DFT results

Calculations on Sr2Bi2O4Se [I4/mmm] with r²SCAN+rVV10 yield a theoretical band gap E_g of 0.00 eV.

With DFT (r2SCAN), we obtain for Zn8Pd24RhY6Ba6 [Amm2, no. 38] a mass per unit volume of 8.28 g/cm^3, an energy relative to competing phases of 37 meV/atom, an E_coh of 4.10 eV/atom and a Fermi-level density of states of 0.37 per eV per atom.

Calculations on LuB2C2 [Pbam, no. 55] with DFT (r2SCAN) yield a net magnetization of 0.00 μB/atom.

Calculations on LiCa2CeSeS3 [Pnma] with DFT (r2SCAN) yield a formation energy per atom of -2.21 eV/atom.

With r²SCAN+rVV10, we obtain for LiB4N4 [C2/m, no. 12] a mass per unit volume of 2.19 g/cm^3, an energy relative to competing phases of 25 meV/atom, an E_coh of 6.36 eV/atom and a Fermi-level density of states of 0.04 per eV per atom.

Calculations on the (211) surface of Li2MgSiSe4 [I-4] with DFT (r2SCAN) yield a surface formation energy of 0.51 J/m^2.

With hybrid DFT (HSE06), we obtain for NaPb14GdS16 [I4/mmm] a theoretical band gap E_g of 0.87 eV.

Calculations on Na2(NO2)(NO3) [C2] with hybrid DFT (HSE06) yield a theoretical direct band gap of 4.69 eV.

With revTPSS, we obtain for Mg2Ir [I4/mmm] a net magnetization of 0.00 μB/atom.

With DD-RSH-CAM with spin-orbit coupling, we obtain for Zn5O4F2 [Pnnm, no. 58] a theoretical band gap E_g of 4.61 eV.

With r²SCAN+rVV10, we obtain for Al5BeIr8Cs2Ge2 [I4/mmm, no. 139] a mass per unit volume of 11.01 g/cm^3, an energy relative to competing phases of 62 meV/atom, an E_coh of 5.86 eV/atom and a Fermi-level density of states of 0.37 per eV per atom.

With r²SCAN+rVV10, we obtain for RuP2O6 [C2/c, no. 15] a mass per unit volume of 4.05 g/cm^3, an energy relative to competing phases of 92 meV/atom and an E_coh of 5.29 eV/atom.

Calculations on ZnP2 [Pna21, no. 33] with r²SCAN+rVV10 yield a mass per unit volume of 3.62 g/cm^3, an energy relative to competing phases of -106 meV/atom and an E_coh of 3.24 eV/atom. In experiments on ZnP2 (β, monoclinic, P21/c), the density is 3.55 g/cm³.

With DFT (r2SCAN), we obtain for neutral V_O in TaIr2HfSr4O12 [R-3, no. 148] a change in net magnetic moment per vacancy of -0.02 μ_B.

With r²SCAN+rVV10, we obtain for the (010) surface of Mg2Cd2TeS3 [Pmn21] a valence band maximum below the vacuum level of 6.24 eV.

With DFT (r2SCAN), we obtain for Ba3Ge2Si2Se [I4cm, no. 108] a volume per atom of 31.1 A^3/atom.

Calculations on SnTi4C3 [P63/mmc, no. 194] with DFT (r2SCAN) yield a volume per atom of 12.5 A^3/atom.

Calculations on the (101) Mg2AsCl surface [I-42d, no. 122] with r²SCAN+rVV10 (remark: perhaps lowered by a distortion) yield a surface formation energy of 0.58 J/m^2.

Calculations on NaSr6O8 [P21/c, no. 14] with DFT (r2SCAN) (remark: the magnetic order is undecided) yield a net magnetization of 0.07 μB/atom.

With r²SCAN+rVV10, we obtain for InHg2Ca [Fm-3m, no. 225] an elastic shear modulus of 13 GPa and a Young's modulus of 36 GPa.

With r²SCAN+rVV10, we obtain for AcLi6Sb3 [Immm, no. 71] a formation energy per atom of -0.76 eV/atom.

With r²SCAN+rVV10, we obtain for InBi4Te7 [P-3m1, no. 164] a compression modulus of 32 GPa.

Calculations on the (107) Ga2CoMg2 surface [I4/mmm, no. 139] with DFT (r2SCAN) yield a vacuum work function of 4.03 eV.

With DFT (r2SCAN), we obtain for the (1-10) surface of NaTl3Cr2V2Cl12 [P1] a surface formation energy of 0.10 J/m^2.

With DFT (r2SCAN), we obtain for the (01-15) surface of Hg2Al2C [R-3m] a surface formation energy of 0.46 J/m^2.

Calculations on the (111) Ni2Ta3Hf surface [Fmm2, no. 42] (nonmagnetic calculation) with DFT (r2SCAN) yield a surface formation energy of 2.64 J/m^2.

With PET-MAD, on structures that it relaxed and DFT didn't, we obtain for the (210) WCo3N4 surface [Pmn21, no. 31] (remark: on (210), N next to Co, H to N) an activation energy for NH3* dissociation (ML potential energies and geometries) of 1.05 eV, a MLIP transition-state energy for NH3 dissociation on MLIP-relaxed structures of -0.21 eV and a NH3 dissociation final-state energy E_FS (adjacent fragments, ML potential energies and geometries) of -0.54 eV.

Calculations on Ga3NiYCa [P-4m2, no. 115] with DFT (r2SCAN) yield an elastic shear modulus of 42 GPa and a Young's modulus of 106 GPa.

With DFT (r2SCAN), we obtain for Hf2InB3 [C2/m] (no spin) a formation energy per atom of -0.84 eV/atom.

Calculations on Ga4As2O9 [P2/m, no. 10] with DFT (r2SCAN) yield a high-frequency dielectric constant ε_∞ (r2SCAN) of 3.88.

With DFT (r2SCAN), we obtain for the (021) Ga2PdEr surface [Cmcm, no. 63] a vacuum work function of 3.65 eV.

Calculations on Al2BeMgCu2Te4Se2 [P2, no. 3] with hybrid DFT (HSE06) yield a net magnetization of 0.00 μB/atom.